DFT results

| Compound | Case | Method | Remark | Minimum energy thermochemically required for the reaction at 0 K [eV] |
|---|---|---|---|---|
| gas-phase dissociative ionization e⁻ + AlBr3(NCMe) → AlBr3⁺ + MeCN + 2 e⁻ | NCMe: acetonitrile | ωB97M-V//ωB97X-D3(BJ) | not checked against measurements | 11.61 |
| gas-phase Cu(NH2)⁺ production via e⁻ + Cu(NH2)2 → Cu(NH2)⁺ + NH2 + 2e⁻ | - | CCSD(T)//ωB97X-D3(BJ) | not checked against measurements | 10.59 |
| AsF⁻ formation by electron attachment to gas-phase AsHF with loss of a neutral hydrogen atom | - | PBE0-D3(BJ)//ωB97X-D3(BJ) | not checked against measurements | 1.75 |
| the gas-phase dissociative electron attachment e⁻ + HfCl(OEt) → HfCl⁻ + OEt | - | PBE0-D3(BJ)//ωB97X-D3(BJ) | not checked against measurements; the spin-orbit correction may lower a closed shell slightly too much; a structure keeps a stray imaginary mode | 4.65 |
| the gas-phase dissociative electron attachment e⁻ + HNEt2 → CH3CH2NHCH2⁻ + CH3 | parent molecule: diethylamine | CCSD(T)//ωB97X-D3(BJ) | not checked against measurements | 3.79 |
| the gas-phase dissociative ionization e⁻ + ZnMe(SiCl3) → ZnMe⁺ + SiCl3 + 2 e⁻ | - | ωB97M-V//ωB97X-D3(BJ) | not checked against measurements | 10.41 |
| the gas-phase dissociative electron attachment e⁻ + SnCl(OH) → SnCl⁻ + OH | - | B2GP-PLYP-D3(BJ)//ωB97X-D3(BJ) | not checked against measurements | 2.70 |
| appearance of F⁺ from gaseous CH2FBr under electron impact (co-products: CH2Br + 2 e⁻) | - | CCSD(T)//ωB97X-D3(BJ) | - | 21.97 |
| appearance of Cl⁺ from gaseous GaHFCl under electron impact (co-products: GaHF + 2 e⁻) | - | CCSD(T)//ωB97X-D3(BJ) | not checked against measurements | 17.27 |
| SbCl⁻ formation by electron attachment to gas-phase SbClBr with loss of a neutral bromine atom | - | ωB97M-V//ωB97X-D3(BJ) | not checked against measurements | 1.06 |
| the gas-phase dissociative ionization e⁻ + EtNH2 → CH2NH2 + CH3⁺ + 2 e⁻ | parent molecule: ethylamine | CCSD(T)//ωB97X-D3(BJ) | - | 13.29 |
| gas-phase dissociative electron attachment e⁻ + Cu(NHMe) → Cu⁻ + NHMe | - | B2GP-PLYP-D3(BJ)//ωB97X-D3(BJ) | not checked against measurements | 1.11 |
| gas-phase dissociative ionization e⁻ + NEtMe → CH3CH2NCH2 + H⁺ + 2 e⁻ | parent molecule: ethylmethylaminyl radical | CCSD(T)//ωB97X-D3(BJ) | not checked against measurements | 15.01 |
| TaO(OH)⁻ formation by electron attachment to gas-phase TaO2(OH) with loss of a neutral oxygen atom | - | PBE0-D3(BJ)//ωB97X-D3(BJ) | not checked against measurements | 5.42 |
| gas-phase dissociative electron attachment e⁻ + SiMe3(nBu) → SiMe2(nBu)⁻ + CH3 | - | r2SCAN-D4//ωB97X-D3(BJ) | not checked against measurements | 2.86 |
| gas-phase dissociative ionization e⁻ + NiCl2(SMe2) → NiCl2 + Me2S⁺ + 2 e⁻ | - | B2GP-PLYP-D3(BJ)//ωB97X-D3(BJ) | not checked against measurements | 9.69 |
| gas-phase dissociative ionization e⁻ + InH2Me → InH2 + CH3⁺ + 2 e⁻ | - | r2SCAN-D4//ωB97X-D3(BJ) | not checked against measurements | 12.61 |
| SF5⁻ formation by electron attachment to gas-phase SF6 with loss of a neutral fluorine atom | - | ωB97M-V//ωB97X-D3(BJ) | not checked against measurements | 0.26 |
| gas-phase dissociative electron attachment e⁻ + nPrSH → CH2CH2SH⁻ (as loosely held pieces) + CH3 | parent molecule: 1-propanethiol | B2GP-PLYP-D3(BJ)//ωB97X-D3(BJ) | not checked against measurements | 1.65 |
| gas-phase dissociative ionization e⁻ + SnEtCl → SnCl⁺ + C2H5 + 2 e⁻ | - | r2SCAN-D4//ωB97X-D3(BJ) | not checked against measurements | 9.18 |
| the gas-phase ion-pair formation e⁻ + Ge(CF3) → Ge⁺ + CF3⁻ + e⁻ | - | CCSD(T)//ωB97X-D3(BJ) | not checked against measurements | 8.59 |
| dissociative ionization of gas-phase ReO3Br by electron impact to give ReO3⁺ + Br + 2e⁻ | - | CCSD(T)//ωB97X-D3(BJ) | not checked against measurements; some of this molecule's thresholds have a large triples correction | 13.96 |
| dissociative ionization of gas-phase ZrCl3(NCO) by electron impact to give ZrCl2(NCO)⁺ + Cl + 2e⁻ | - | B2GP-PLYP-D3(BJ)//ωB97X-D3(BJ) | not checked against measurements | 12.58 |
| gas-phase dissociative electron attachment e⁻ + HfF2(NMe2)2 → HfF2(NMe2) + NMe2⁻ | - | r2SCAN-D4//ωB97X-D3(BJ) | not checked against measurements | 3.38 |
| gas-phase dissociative ionization e⁻ + allyl → C2H3 + CH2⁺ + 2 e⁻ | parent molecule: allyl radical | ωB97M-V//ωB97X-D3(BJ) | not checked against measurements | 15.62 |
| electron-impact fragmentation of Pt(CO)3 gas into the anion Pt(CO)2⁻ and the cation CO⁺ | - | ωB97M-V//ωB97X-D3(BJ) | not checked against measurements | 14.30 |
| gas-phase ion-pair process e⁻ + Nb(SH)2 → Nb(SH)⁺ + SH⁻ + e⁻ | - | ωB97M-V//ωB97X-D3(BJ) | not checked against measurements | 8.34 |
| the gas-phase dissociative electron attachment e⁻ + HNCO → NCO + H⁻ | parent molecule: isocyanic acid | PBE0-D3(BJ)//ωB97X-D3(BJ) | not checked against measurements | 4.07 |
| gas-phase dissociative electron attachment e⁻ + IrCp(CO)(NCMe) → IrCp(NCMe)⁻ + CO | NCMe: acetonitrile | r2SCAN-D4//ωB97X-D3(BJ) | not checked against measurements | 1.90 |
| gas-phase ion-pair formation e⁻ + SnMe(NMe2) → Sn(NMe2)⁺ + CH3⁻ + e⁻ | - | ωB97M-V//ωB97X-D3(BJ) | not checked against measurements | 8.73 |
| gas-phase ion-pair process e⁻ + P(OH)3 → P(OH)2⁺ + OH⁻ + e⁻ | - | CCSD(T)//ωB97X-D3(BJ) | not checked against measurements | 9.85 |
| the gas-phase dissociative ionization e⁻ + SnH3Et → SnH2Et⁺ + H + 2 e⁻ | - | r2SCAN-D4//ωB97X-D3(BJ) | not checked against measurements | 10.20 |